{"compound": "beta-Mg2P2O7", "space_group": "C2/m", "method": "GW (G0W0 from r²SCAN)", "theoretical E_g^dir [eV]": 9.45, "VBM quasiparticle weight Z": 0.82, "quasi-particle pole strength at the conduction band bottom": 0.87}
{"compound": "SrPd4Si2", "space_group": "P42/mnm", "method": "DFT (r2SCAN)", "interband part of Im ε(ω) at a photon energy of 0.5 eV": 61, "interband part of Im ε(ω) at a photon energy of 0.75 eV": 38, "interband part of Im ε(ω) at a photon energy of 1 eV": 35, "interband part of Im ε(ω) at a photon energy of 1.25 eV": 26, "interband part of Im ε(ω) at a photon energy of 1.5 eV": 30, "interband part of Im ε(ω) at a photon energy of 2 eV": 15}
{"compound": "Br9 Ca1 Cd2 Cs3", "space_group": "#164", "method": "r²SCAN+rVV10", "average volume per atom [Å3/atom]": 34.1}
{"compound": "Mo1 Ru4 Sc3", "space_group": "#166", "system": "Mössbauer hyperfine parameters of 99Ru", "method": "DFT (r2SCAN)", "mean IS (vs. metallic Ru) [mm/s]": -0.06}